Simulation summary

formula & system & theory & remark & base-10 logarithm of the uptake rate on W(110) relative to Si$_{3}$N$_{4}$ at 150 °C & base-10 logarithm of the uptake rate on W(110) relative to Si$_{3}$N$_{4}$ at 250 °C & base-10 logarithm of the uptake rate on W(110) relative to Si$_{3}$N$_{4}$ at 350 °C \\
\hline
bare W(110) versus amorphous Si3N4 with 4.3 NH2 and 4.3 NH per nm² & initial uptake of tetrakis(dimethylamido)hafnium after the inhibitor trimethylamine (100 Pa; a full layer wherever it stays), precursor at 10 Pa & transition-state theory on rev-vdW-DF2//r2SCAN+rVV10 (no better than guessing on published processes) & this method missed its lab check on sticking probabilities; first steps on ideal surfaces, not a film's selectivity; one patch of a glass that a learned potential made; the slab has a lower form; this approach missed its lab check on selectivity; uptake on W(110) may be too high & -11.7 & -9.5 & -8.0 \\